formula & space group & system & theory & ΔEf [eV atom⁻¹] \\
\hline
Te2Se & R3m & sheet, 1 layer & r2SCAN+D3(BJ) & 0.2 \\
Mo3WOs2Te8 & P1 & - & GGA-PBEsol & -0.2 \\